{"compound": "θ-Al2O3", "space_group": "C2/m", "system": "vacancy of Al next to interstitial H, charge -1, spin 1/2, on the Al site with 4 O at a mean 1.77 Å, about Cs symmetry", "method": "DD-PBE0 on HSE06 geometries", "spin population summed over all Al atoms [electrons]": -0.01, "spin population summed over all H atoms [electrons]": 0.00, "spin population summed over all O atoms [electrons]": 1.01}
{"compound": "α-quartz SiO2(0001) with Si–O–Si bridges closing the surface and no hydroxyls", "system": "Hf atom (in Cl3Hf; bonded to 3 Cl, and to 3 O of the surface) of the adsorbed product of the step HfCl4 → HfCl3* + Cl*, adsorption density 0.70 nm⁻²", "method": "r²SCAN+rVV10", "remark": "the product may have lower forms", "minimum Hf–Cl bond length [angstrom]": 2.30, "maximum Hf–Cl bond length [angstrom]": 2.37, "distance from Hf to the nearest surface O atom [angstrom]": 2.01, "longest Hf–O(surf) bond length [angstrom]": 2.64, "perpendicular height above the outermost heavy atom of the adsorbate-free substrate [angstrom]": 1.8}
{"compound": "IrO2", "space_group": "P42/mnm", "system": "sulfur interstitial migration, in its stable configuration S displaces O and occupies its site, along [001], where diffusion is fastest", "method": "r²SCAN + harmonic transition-state theory", "remark": "not checked against measurements; most of the impurity would be trapped at vacancies, so a measured diffusivity would be lower", "log10 of the diffusion coefficient in m²/s at 100 °C": -25.3, "log10 of the diffusion coefficient in m²/s at 400 °C": -16.8, "log10 of the diffusion coefficient in m²/s at 800 °C": -12.9, "apparent activation energy of the diffusion coefficient at 400 °C [eV]": 1.41, "base-10 logarithm of the Arrhenius prefactor for diffusion in m²/s at 400 °C": -6.2}
{"compound": "ZrO2:Eu (Pca2₁, 6.25% cation-site substitution, 1.56% of O sites vacant for charge balance)", "system": "cell relaxed to zero stress, single Zr30Eu2O63 SQS, lowest-energy polarization inversion path found with no imposed uniformity, 32 f.u.", "method": "HSE06 on r²SCAN+rVV10 geometries", "remark": "4f levels left out", "calculated bandgap energy (at the transition state) [eV]": 5.44}
{"compound": "gas-phase ion-pair formation e⁻ + Sc(NEtMe)2(OH) → Sc(NEtMe)2⁺ (rearranged) + OH⁻ + e⁻", "method": "r²SCAN-D4//ωB97X-D3(BJ)", "remark": "not checked against measurements", "thermodynamic energy threshold E_thr at 0 K [eV]": 8.57}
{"compound": "ZrF4(100) in the β phase", "system": "ligand transfer F* + SOCl2 → Cl* + SOFCl, which hands Cl to a top Zr atom (originally bonded to 6 F), 1.54 nm^2 surface supercell", "method": "RPBE//r²SCAN+rVV10", "remark": "r2SCAN+rVV10 missed its lab check on barriers; a higher saddle may lie on the way; a lower path may exist", "activation energy from the adsorbed state [eV]": 0.78, "transition-state energy vs. reactants at infinite separation [eV]": 1.11, "barrier for the reverse step, starting from the adsorbed products [eV]": 0.10, "overall activation barrier including product desorption (maximum energy increase from any state to a subsequent one) [eV]": 1.11}
{"compound": "ZnInGaO4", "space_group": "R3m", "system": "Fe on In's site, ordered model, charge +1, 4 unpaired electrons, no free-carrier scattering, 1e20 defects/cm³", "method": "HSE06 (partly with r²SCAN force constants) + T-matrix and Boltzmann transport", "remark": "the same calculation in r2SCAN missed its lab check on dopants that give free carriers; the defect's scattering is probably a little low; leaves out scattering by the defect's spin or reorientation; the change in the bonds probably reaches beyond the atoms calculated; the real, disordered material conducts heat much less well", "mean phonon relaxation rate due to defect scattering at 0.5 THz [ns⁻¹]": 0.024, "mean phonon relaxation rate due to defect scattering at 1 THz [ns⁻¹]": 0.37, "mean phonon relaxation rate due to defect scattering at 1.5 THz [ns⁻¹]": 1.9, "mean phonon relaxation rate due to defect scattering at 2 THz [ns⁻¹]": 5.3, "mean phonon relaxation rate due to defect scattering at 3 THz [ns⁻¹]": 50, "mean phonon relaxation rate due to defect scattering at 4 THz [ns⁻¹]": 70}
{"compound": "monoclinic P21/c HfO2 co-doped with La (6.25%) and Nb (6.25%) on the cation sublattice", "system": "epitaxially strained to the (001) plane of the polar phase at -2% biaxial strain, in its own lowest-energy orientation, single Hf28La2Nb2O64 SQS", "method": "HSE06 on r²SCAN+rVV10 geometries", "remark": "not checked against measurements", "calculated bandgap energy (counting any defect levels) [eV]": 4.56}